Crystal & Space group & Theory & Remark & Formation energy [eV per atom] \\
\hline
orthorhombic TiNiSi & Pnma & DFT (LDA) & doubtful: it includes the strain energy of another functional's geometry & -0.9 \\